DFT results

formula & symmetry & case & functional & result \\
\hline
tetragonal BiNi6Sc & P4/mmm & - & BEEF-vdW & density of states within about 0.2 eV of the Fermi energy 0.580 states/eV per atom \\
Ge2SiC & R-3m & at 1 GPa & r2SCAN+rVV10 & density of states within about 0.2 eV of the Fermi energy 0.191 states/eV per atom \\
rhombohedral C3CrTaW2 & R3m & at 3 GPa & DFT (r2SCAN) & a 3.033 Å; unit cell dimension c 28.61 Å; D_calc 13.91 g cm⁻³; mean nearest-neighbour distance 2.085 Å; shortest C–neighbor distance in the first coordination shell 1.924 Å; maximum first-shell bond length around carbon 2.269 Å \\
tetragonal CrMn3Mo4 & P4/mmm & - & DFT-PBEsol & ΔHf 0.11 eV per atom \\